{"formula": "tin carbide (Sn2C3)", "sg": "R-3m", "xc": "r²SCAN", "electronic density of states near the Fermi level (within about 0.2 eV) [states/eV per atom]": 0.230}